Calculated properties

With MACE-MPA-0 (machine-learned potential), we obtain for Pd2Sn3 [P-3m1] a frequency of the lowest Γ-point optical mode (negative values denote imaginary frequencies) of 48.39 cm^-1.
Calculations on MnFePt4Ga2 [P4/mmm] with MACE-MPA-0 (machine-learned potential) yield a frequency of the lowest Γ-point optical mode (negative values denote imaginary frequencies) of 55.88 cm^-1.
With PBEsol+DMFT, we obtain for ScCo2Al5 [I4/mmm, No. 139] a largest long-lived d-shell local moment in the paramagnetic state of 0.164 μB, a largest equal-time local magnetic moment of any d shell of 1.329 μB and a QP mass enhancement of 1.229.
With PBEsol, we obtain for CoNiAl12 [P-1] (+2.4% uniaxial strain along [001]) a mean atomic volume of 15.3 Å3/atom.
Calculations on Sc4Ir2Mg [R-3m, No. 166] with r²SCAN yield a mean atomic volume of 19.8 Å3/atom.
With r²SCAN, we obtain for Pb2ScBiO6 [R-3] (+0.75% uniaxial strain along [0001]) (remark: doubtful) a mh* (harmonic average over directions) of 1.564 m_e.
Calculations on Rb4ZrTiP4 [I222, No. 23] with PBEsol yield an incompressibility of 24 GPa.
Calculations on Ti2TaCu6 [P6/mmm, No. 191] with r²SCAN yield a mean atomic volume of 13.2 Å3/atom.
Calculations on C12H10Cl2CdN2O4 [P-1] with SCAN+rVV10 yield a calculated energy band gap of 2.86 eV.
With MACE-MPA-0 (machine-learned potential), we obtain for MnFe8Ru3Pd4 [P4mm, No. 99] a stiffness matrix element C44 of 109.3 GPa, a νH of 0.280, a polycrystalline P-wave velocity of 5.152 km s⁻¹, a transverse wave speed cT in a polycrystalline solid of 2.849 km s⁻¹ and an elastic-constant Debye temperature TD of 399.0 K.
Calculations on CrPt5 [P4/mmm, No. 123] (+0.5% biaxial strain parallel to (001)) with vdW-DF2 yield a magnetization M of 0.18 μ_B/atom.
Calculations on LaCaPO [R-3m] with MACE-MPA-0 (machine-learned potential) yield an incompressibility of 67 GPa.
With LDA, we obtain for TiAl3-type Pd3In (+3% strain applied along the [100] axis) an electronic density of states near the Fermi level (within about 0.2 eV) of 0.406 states/eV per atom and an average Fermi velocity of 6.340 10⁵ m/s.
With PBEsol+DMFT, we obtain for Ca2IrNi3P4 [P-4m2, No. 115] a largest long-lived d-shell local moment in the paramagnetic state of 0.149 μB, a largest equal-time local magnetic moment of any d shell of 0.997 μB and a QP mass enhancement of 1.165.
With r²SCAN, we obtain for FeMg6Ge2 [P-62m, No. 189] (remark: doubtful: the run may have ended in a false, metastable or unconverged electronic or spin state) a frequency of the lowest Γ-point optical mode (negative values denote imaginary frequencies) of -270.6 cm^-1.
Calculations on Pt10PbGe [Pmmm, No. 47] with r²SCAN+rVV10 yield a mean atomic volume of 15.7 Å3/atom.